First-principles data

At the PBE level, a hcp Hf(11-20) slab (space group P6₃/mmc, No. 194) (8.0 Å thick) shows a γ_surf of 1.85 J/m^2.
At the RPBE level, an Au₄Cr(110) slab (space group I4/m, No. 87) (4.6 Å thick) shows a density of states within about 0.2 eV of the Fermi energy of 0.434 states/eV per atom, a near-E_F spin polarization of 37.12 % and a maximum spin magnetic moment on a single atom of 3.839 μ_B.